## LiMgCdIn in R-3m
r²SCAN results
net magnetic moment: 0.00 μB per atom

## triclinic Nd6O25Ti8 in P-1, #2
r²SCAN results
remark: 4f moments left out
net magnetic moment: 0.00 μB per atom

## BaNi2Si in P63/mmc
r²SCAN results
net magnetic moment: 0.00 μB per atom

## Li2YS2 in P63/mmc
r2SCAN+rVV10 results
remark: the magnetic order is undecided
net magnetic moment: 0.19 μB per atom

## orthorhombic CuRbTe3Zr in Cmc21, #36
HSE results
net magnetic moment: 0.00 μB per atom

## rhombohedral BrCa2H3 in R-3m, #166
r2SCAN+rVV10 results
net magnetic moment: 0.00 μB per atom

## tetragonal Hg4K in I4/mmm, #139
r²SCAN results
net magnetic moment: 0.00 μB per atom

## rhombohedral LaO6Ra2Ta in R-3m, #166
r²SCAN results
net magnetic moment: 0.00 μB per atom